PtNiAl2 (space group Pmmm), (110) surface, 4.2 Å film / PBE / surface energy per unit area: 1.31 J/m2
Fe2Pt3Ni3 (space group P4mm), Cu substituting for Ni (next to 4 Fe, 4 Ni and 4 Pt), 16.7% Cu / vdW-DF-cx / DOS near EF (about ±0.4 eV): 1.010 states/eV per atom / spin polarization ratio near the Fermi energy: -50.00 % / M_tot per cell: 17.91 μ_B / largest local spin magnetic moment μ_spin: 3.090 μ_B
ordered Mg₀.₅Zn₀.₅O (space group No. 160), Mg_Zn× defect, 28-atom supercell, referenced to the pure elements / optB88-vdW (remark: doubtful: it includes the strain energy of another functional's geometry) / energy of formation: -2.61 eV
(100) PtCuAl₄ surface (space group No. 97), d_slab = 9.1 Å / WC (remark: doubtful) / DOS near EF (about ±0.2 eV): 0.352 states/eV per atom
(112̄0) SnSi₂Ge₃ surface (space group No. 156), 4.0-Å-thick slab passivated with hydrogen / PBEsol / calculated Eg (direct): 1.983 eV
GeSb₂Se₂Te₂ (space group No. 160), V_Te× defect (next to 3 Sb), periodic cell with 28 atoms / optB88-vdW / calculated ε(lowest unoccupied) − ε(highest occupied): 0.144 eV
willemite-II silicon nitride (space group No. 220), V_N× defect, nitrogen-rich, 28 atoms/cell / r2SCAN (remark: doubtful: it includes the strain energy of another functional's geometry) / energy of formation: 5.90 eV
PAsO₄ (space group No. 62) / HSE06@PBE / calculated largest energy gap near the Fermi level: 6.493 eV / calculated ε(lowest unoccupied) − ε(highest occupied): 6.493 eV
cobalt chloride (space group No. 12), V_Co× defect, cobalt-rich, 36 atoms/cell / PET-OMat-S (machine-learned potential) (remark: doubtful: it includes the strain energy of another functional's geometry) / energy of formation: 1.17 eV
W4S7Se (space group P3m1), Cl substituting for S (site 7 of 7), 1 in 21 / LDA (remark: doubtful: it includes the strain energy of another functional's geometry) / substitutional energy: 1.47 eV
Ti₂MnCo (space group No. 225), Ti_Mn× defect, periodic cell with 32 atoms / PBEsol / DOS near EF (about ±0.4 eV): 0.684 states/eV per atom
Mg₃Cd₃S₅Se (space group No. 156), V_Mg× defect (next to 1 S and 3 Se), 36-atom supercell, referenced to the pure elements / PBE / energy of formation: 5.22 eV
NaLiTaNbO6 (space group R3) / PBE / ΔEf: -2.62 eV per atom
orthorhombic MgSiN2 (space group Pna21), Li substituting for Mg, 1 in 8 / PBE / substitutional energy: 2.28 eV
YLuTa₂O₈ (space group No. 5), Taᵢ× defect, periodic cell with 24 atoms / PBE0@PBE / calculated largest energy gap near the Fermi level: 3.453 eV / calculated ε(lowest unoccupied) − ε(highest occupied): 1.839 eV / M_tot per cell: 1 μ_B / largest local spin magnetic moment μ_spin: 0.331 μ_B
ordered Sr₀.₅Ca₀.₅F₂ (space group No. 123) / SevenNet-0 (machine-learned potential) / second-order elastic constant C44: 25.58 GPa
(100) TiGeSi surface (space group No. 43), d_slab = 4.9 Å / LDA / DOS near EF (about ±0.2 eV): 0.502 states/eV per atom
ordered Ge₁.₅Si₁.₅N₄ (space group No. 146), V_N× defect (next to 3 Ge), periodic cell with 28 atoms / PBE / M_tot per cell: 0.969 μ_B / largest local spin magnetic moment μ_spin: 0.077 μ_B
PbSiGe2 (space group R3m), (11-20) surface, 6.3 Å film / PET-MAD-S 1.6 (machine-learned potential) / surface energy per unit area: 0.75 J/m2
ordered BiSbSe₀.₅Te₂.₅ (space group No. 8), free-standing 2D crystal, 2 layers thick / PBE+D3(BJ) (remark: doubtful) / CBM depth below vacuum: 4.54 eV
ordered Zn₀.₅Cd₀.₅Te (space group No. 115), Bi_Cd defect, doped with 25% bismuth / HSEsol / calculated largest energy gap near the Fermi level: 0.768 eV / calculated ε(lowest unoccupied) − ε(highest occupied): 0.000 eV
(112̄0) PdTeSe surface (space group No. 156), d_slab = 9.8 Å / LDA / work function: 4.92 eV
TiMo2ReS8 (space group Pmm2), Se substituting for S (next to 2 Mo and 1 Ti), 1 in 16 / r2SCAN+SOC (remark: doubtful: it includes the strain energy of another functional's geometry) / substitutional energy: 0.37 eV
CuGaGe₂O₆ (space group No. 146), Sb_Ge defect (site 1 of 2), 1-in-8 replacement / PBE / DOS near EF (about ±0.4 eV): 0.143 states/eV per atom